DFT results

Al1 Ca2 Ni4 Sn3 in P-4m2, no. 115; DFT-r2SCAN; interband imaginary permittivity ε″ at 0.5 eV 87; interband imaginary permittivity ε″ at 0.75 eV 39; interband imaginary permittivity ε″ at 1 eV 24; interband imaginary permittivity ε″ at 1.25 eV 16; interband imaginary permittivity ε″ at 1.5 eV 13; interband imaginary permittivity ε″ at 2 eV 12
Ag1 Au6 In1 in Amm2, no. 38; DFT-r2SCAN; interband imaginary permittivity ε″ at 3 eV 7.7; interband imaginary permittivity ε″ at 5 eV 4.4